DFT results

| Formula | Space group | Method | ρ<sub>calc</sub> [g/cm^3] | Average nearest-neighbor distance [Å] | Unit-cell parameter a [Å] | Lattice parameter c [Å] | Mean distance between the scandium site and the 12 closest atoms [Å] |
|---|---|---|---|---|---|---|---|
| Ti6Sc2O | P-3m1 | r2SCAN | 4.257 | 2.286 | 6.099 | 4.760 | 3.023 |